Computed values

| formula | symmetry | theory | result |
|---|---|---|---|
| La2YRhPd2Sn3 | No. 38 | DFT (r2SCAN) | occupation n_4d per Rh atom 8.4; band center ε_4d − E_F of occupied Rh states -2.35 eV; occupation n_4d per Pd atom 9.3; band center ε_4d − E_F of occupied Pd states -3.36 eV; occupation n_5s per Sn atom 1.3; band center ε_5s − E_F of occupied Sn states -7.49 eV |
| Sr2CuO2I2 | I4/mmm | r2SCAN+U+rVV10 | occupation n_3d per Cu atom 9.3; occupied Cu 3d band center relative to the valence band maximum -3.67 eV; occupation n_2p per O atom 5.3; occupied O 2p band center relative to the valence band maximum -2.10 eV; occupation n_5p per I atom 5.6; occupied I 5p band center relative to the valence band maximum -1.25 eV |